crystal, case, theory, mean length of its F-In bonds to the surface before the kick [Å], q_Bader of the kicked F (before the kick) [e], mean Bader charge ⟨q_In⟩ of its bonding partners before the recoil [e]
fluorinated bixbyite In2O3(111) with 3.4 bridging F per nm², "recoil ejection of F from the surface, outward normal impulse on the fluorine atom, bound to the surface via 3 indium neighbors and recessed 0.32 Å from the highest atom, 1.78 nm² simulation cell at 0 K", r²SCAN, 2.32, -0.78, 1.97